## 2×1-reconstructed Si(001), otherwise H-terminated, reaction Br* + H* → HBr(g) (recombinative desorption) at the two atoms of one dimer (Si-Br and Si-H), lateral cell area of 2.36 nm²
transition-state theory on RPBE//r2SCAN+rVV10 results
remark: r2SCAN+rVV10 missed its lab check on barriers; a lower path may exist; the products lie above the transition state
common logarithm of the reaction rate constant over the barrier (s⁻¹) at T = 400 °C: -5.4
common logarithm of the reaction rate constant over the barrier (s⁻¹) at T = 600 °C: -0.9
common logarithm of the reaction rate constant over the barrier (s⁻¹) at T = 800 °C: 2.0
common logarithm of the reaction rate constant over the barrier (s⁻¹) at T = 1000 °C: 4.0

## amorphous SiO2 with an OH coverage of 4.1 nm⁻², etch step (*O)3SiF + HF(g) + H2O(g) → (*O)2SiF2 + *OH + H2O(g) (HF breaking the Si-O back bond, with H2O as the proton's relay), Si site, starting bonds (Å): F 1.59, O 1.60, O 1.62, O 1.63, cell 1.45 nm²
transition-state theory on rev-vdW-DF2//r2SCAN+rVV10 results
remark: r2SCAN+rVV10 missed its lab check on barriers; a higher saddle may lie on the way; one patch of a glass that a learned potential made; one site of one small amorphous model; the reference surface relaxed to a lower form; the surface is metastable, as it has a lower form
log10 of the rate constant (s⁻¹) from the adsorbed state at 25 °C: 0.4
log10 of the rate constant (s⁻¹) from the adsorbed state at 250 °C: 5.1
log10 of the rate constant (s⁻¹) from the adsorbed state at 600 °C: 7.5